Calculated properties

Q: What does DFT-r2SCAN give for orthorhombic LiTlThSe₃ [Cmcm, orthorhombic]?
A: The calculated density is 6.588 g cm⁻³, the mean nearest-neighbor separation is 2.733 Å, the length of lattice vector a is 4.323 Å, the lattice parameter b is 14.11 Å, the unit-cell edge length c is 11.24 Å and the mean bond length between the Li site and its 4 nearest neighbours is 2.555 Å.

Q: What does DFT-PBEsol give for Hg3Zn5S6Se2 [P3m1]?
A: The E_f is -0.51 eV per atom.

Task: estimate the DFT-PBEsol result for triclinic BiIn₄As₂ [P1, triclinic].
Answer: calculated density 6.964 g cm⁻³, mean nearest-neighbor separation 2.714 Å, length of lattice vector a 6.689 Å, lattice parameter b 7.133 Å, unit-cell edge length c 8.681 Å and mean radius of the first coordination shell around the indium site 2.886 Å

Task: estimate the HSEsol result for monoclinic Cr₂Y₂B₃ [C2/m, monoclinic] (using the Y₂Cr₂C₃ cell parameters).
Answer: DOS near EF (about ±0.2 eV) 0.522 states/eV per atom

Q: What does DFT-r2SCAN give for Sr2Ni4Mg3Zn3 [P6/mmm]?
A: The DOS near EF (about ±0.4 eV) is 0.490 states/eV per atom and the energy relative to the ordered Cmmm structure is 4.017 meV/atom.

Task: estimate the SG4 result for AlGaSSe2 [Pmm2].
Answer: volume per atom 26.9 Å^3/atom

Task: estimate the PET-OMat-S (machine-learned potential) result for hexagonal GaMo₃C₂ [P6₃/mmc, hexagonal].
Answer: elastic stiffness constant C44 126.8 GPa, polycrystalline Poisson's ratio ν (Hill average) 0.285, polycrystalline longitudinal sound velocity 6.279 km s⁻¹, transverse wave speed cT in a polycrystalline solid 3.445 km s⁻¹ and elastic Debye temperature θD 493.4 K

Task: estimate the HSE06+D3 result for monoclinic CBr₃F₃Si [C2/m, monoclinic].
Answer: calculated density 2.770 g cm⁻³, mean nearest-neighbor separation 1.733 Å, length of lattice vector a 12.26 Å, lattice parameter b 9.920 Å, unit-cell edge length c 6.666 Å and conventional unit-cell parameter β 95.09 degrees